{"formula": "Ti2ZnGa", "sg": "P4/mmm", "case": "neutral vacancy on the zinc sublattice, calculated in a cell of 32 atoms", "xc": "DFT-PBEsol", "density of states N(E) averaged over approximately EF ± 0.4 eV [states/eV per atom]": 0.900}
{"formula": "Cs3RhF6", "sg": "R-3", "xc": "hybrid DFT (HSE06)", "theoretical largest gap near EF [eV]": 4.693, "theoretical gap between the highest occupied and lowest unoccupied levels [eV]": 4.693}
{"formula": "Hf2MoPd", "sg": "Fm-3m", "case": "neutral vacancy on the palladium sublattice, calculated in a cell of 32 atoms", "xc": "hybrid DFT (HSE06)", "density of states N(E) averaged over approximately EF ± 0.4 eV [states/eV per atom]": 0.428}
{"formula": "GeSi2", "sg": "P-4m2", "case": "neutral vacancy on the silicon sublattice (site 2 of 5), silicon-rich, 48 atoms/cell", "xc": "hybrid DFT (HSE06)", "remark": "doubtful: it includes the strain energy of another functional's geometry", "E_form [eV]": 3.49}
{"formula": "MgPd2", "sg": "Pnma", "case": "(100) surface, 10.9 Å film", "xc": "HISS", "density of states N(E) averaged over approximately EF ± 0.2 eV [states/eV per atom]": 0.204}
{"formula": "B2NP", "sg": "P-4m2", "case": "neutral boron-on-phosphorus antisite, 64-atom simulation cell, with respect to the elemental phases", "xc": "r2SCAN+D4", "E_form [eV]": 1.16}
{"formula": "Nb3S4", "sg": "P6_3/m", "case": "niobium-site tantalum, 1 in every 12 substituted", "xc": "rev-vdW-DF2", "remark": "doubtful: it includes the strain energy of another functional's geometry", "substitutional energy [eV]": 0.22}
{"formula": "(110)-oriented MnCo4 surface", "sg": "I4/m", "case": "11.6 Å thick film", "xc": "BEEF-vdW", "theoretical bandgap energy [eV]": 0.00}
{"formula": "H2VSeO5", "sg": "P-1", "xc": "mTASK", "largest local spin magnetic moment μ_spin [μB]": 1.287}
{"formula": "(100)-oriented HfNbPd surface", "sg": "P4/nmm", "case": "8.5 Å thick film", "xc": "DFT (r2SCAN)", "work function [eV]": 3.62}
{"formula": "Ti2GaN", "sg": "P63/mmc", "case": "Mo substituting for Ti, 1 in 16", "xc": "rev-vdW-DF2", "density of states N(E) averaged over approximately EF ± 0.4 eV [states/eV per atom]": 0.450}
{"formula": "Ir2CoAl4", "sg": "R-3m", "case": "(0001) surface, 13.3 Å film", "xc": "DFT (r2SCAN)", "density of states N(E) averaged over approximately EF ± 0.2 eV [states/eV per atom]": 0.506}
{"formula": "(110)-oriented SrMg2Y surface", "sg": "P4/mmm", "case": "13.9 Å thick film", "xc": "hybrid DFT (HSE06)", "work function [eV]": 3.26}
{"formula": "Pd2TlSe3", "sg": "P-3m1", "case": "Cd substituting for Tl, 1 in 6", "xc": "DFT (r2SCAN)", "lattice parameter along the a axis [Å]": 7.443, "c [Å]": 5.709, "average distance from the dopant site to its 6 nearest neighbors [Å]": 2.949, "relative change in mean atomic volume [%]": -3.680}
{"formula": "CsB3H3", "sg": "Fm-3m", "case": "boron-site silicon, 1 in every 24 substituted", "xc": "rSCAN", "theoretical largest gap near EF [eV]": 3.941}
{"formula": "ordered Ba0.5Ca0.5SnO3", "sg": "Pmn2_1", "case": "neutral calcium-on-barium antisite, 40-atom simulation cell, with respect to the elemental phases", "xc": "DFT-PBEsol", "E_form [eV]": -0.10}
{"formula": "CaZn2Sn2", "sg": "I4/mmm", "case": "(100) surface, 4.5 Å film", "xc": "DFT (r2SCAN)", "density of states N(E) averaged over approximately EF ± 0.2 eV [states/eV per atom]": 0.281}
{"formula": "Ta3Ir2PdGaIn2", "sg": "Amm2", "xc": "DFT (r2SCAN)", "mass density [g cm⁻³]": 14.69, "avg. NN distance rNN [Å]": 2.699, "lattice parameter along the a axis [Å]": 2.944, "b-axis length [Å]": 13.21, "c [Å]": 7.744, "mean In–neighbor distance (12 nearest neighbors) [Å]": 2.924}
{"formula": "ZnAlGaSiAs4", "sg": "I-4", "xc": "DFT-PBEsol", "remark": "doubtful", "static k value": 14.0}
{"formula": "(001)-oriented IrNi surface", "sg": "I4_1/amd", "case": "9.3 Å thick film", "xc": "DFT (r2SCAN)", "E_surf [J m-2]": 3.15}
{"formula": "(110)-oriented CaO4 surface", "sg": "P2/m", "case": "9.1 Å thick film", "xc": "vdW-DF3-opt2", "remark": "doubtful: it includes the strain energy of another functional's geometry", "E_surf [J m-2]": 0.55}
{"formula": "LiCeCu2P2", "case": "(11-20) slab, thickness ~8 Å, Lu replacing the outermost Ce atoms", "xc": "hybrid DFT (HSE06)", "net magnetization [μB per atom]": 0.08}
{"formula": "(311)-oriented Cu3Ge surface", "sg": "Pm-3m", "case": "4.4 Å thick film", "xc": "GAM", "remark": "doubtful: it includes the strain energy of another functional's geometry", "E_surf [J m-2]": 1.19}
{"formula": "HfTiSb", "sg": "P4/nmm", "case": "neutral vacancy on the hafnium sublattice, calculated in a cell of 24 atoms", "xc": "v2-sregTM", "density of states N(E) averaged over approximately EF ± 0.4 eV [states/eV per atom]": 0.734}